At the ωB97X-D3(BJ) level, gaseous V(O)H3⁻ (doublet, anion of: trihydridooxovanadium) shows a widest angle at vanadium between V–H and V–O bonds of 115 deg.